Compound	Space group	Case	Functional	Remark	Result
otherwise clean Ge(001)-2×1 in which one B atom replaces the first atom's dimer partner	-	reaction H* + H* → H2(g) (recombinative desorption) at neighbouring atoms of two dimers in one row (Ge-H and Ge-H), 2.56 nm² cell	rev-vdW-DF2//r2SCAN+rVV10	not checked against measurements	ΔE_rxn (separated products) 0.66 eV; ΔE_rxn (adsorbed products, before desorption) 0.63 eV; desorption energy of the gas-phase product 0.03 eV
Mo(110) with 3.6 Cl/nm² on the terrace	-	etch step *MoCl3 + *Cl → MoCl4(g) (the Mo is an adatom, and takes Cl from the terrace), 1.12 nm² cell	r2SCAN+rVV10	not checked against measurements	ΔE_reaction (product adsorbed, most stable form found) -0.05 eV
CHN4⁻ binding to [Cu(H2O)4]⁺ in water to give [Cu(CHN4)(H2O)2] with release of 2 H2O	-	ligand, in any protonation state: tetrazolate	ωB97M-V/C-PCM//B3LYP-D4 with no outer waters	the same calculation in ωB97M-V/SMD missed its lab check; a structure keeps a stray imaginary mode	log10 K_assoc at T = 25 °C 8.3
non-crystalline In–Ga–Zn oxide with [In]:[Ga]:[Zn] = 2:2:1	-	Zn atom (neighbours O at 2.02, 2.15, 2.18, 2.19 and 2.29 Å; H at 1.76 Å; nearest metal Ga at 3.05 Å; 1.76 Å from the defect) at interstitial H (charge -1; as H on metal; nearest metals Zn at 1.8 Å, In at 1.8 Å, Ga at 2.5 Å, Ga at 3.1 Å and In at 3.2 Å)	HSE06 ΔSCF on r2SCAN geometries	not checked against measurements; a learned potential made the glass; usually not the lowest form at this charge; without the cell's charged background, about 0.2 eV higher per unit of positive charge	Zn 2p BE shift vs. mean Zn BE of the defect-free film -0.29 eV
Pca2_1 Hf0.5Zr0.5O2(111) ferroelectric capacitor with Rh(111) electrodes under short-circuit boundary conditions	-	4 cation planes thick, ordered alloy, fcc Rh strained to fit the film, abrupt single-domain model, polarization counted from cubic fluorite, planes counted from the interface that the polarization points away from	r2SCAN+rVV10	not checked against measurements	N(EF) in cation plane 1 0.050 per eV per cation; N(EF) in cation plane 2 0.0032 per eV per cation; N(EF) in cation plane 3 0.0044 per eV per cation; N(EF) in cation plane 4 0.079 per eV per cation
tetragonal (P4mm) BaTiO3(001) sandwiched between short-circuited Pt(001) electrodes	-	13 cation planes thick, ending in TiO2, fcc Pt strained to fit the film, abrupt single-domain model	PBEsol on r2SCAN+rVV10 geometries	the same calculation in HSE06 missed its lab check; carriers spilled into the film in r2SCAN+rVV10, so barriers and fields reflect a pinned band edge, not the interface	electron injection barrier at the electrode from which the polarization points away 0.17 eV; φBn at the interface where P points from the film into the electrode -0.31 eV; φBp at the interface where P points from the electrode into the film 1.64 eV; p-type Schottky barrier with polarisation pointing towards the interface 2.11 eV
rutile GeO2	P42/mnm	W on Ge's site, in its lowest form at each charge	DD-r2SCAN	not checked against measurements	V_rel (q = +1, EF = VBM) 5.9 Å³; relaxation volume of the defect with charge +1, electron chemical potential at the CBM 14.2 Å³
free pair of neutral technetium and lutetium atoms	-	lowest electronic state found, spin-unrestricted	scalar-relativistic PBE0	unlike r2SCAN's	number of excess majority-spin electrons at a distance of 0.4 Å 2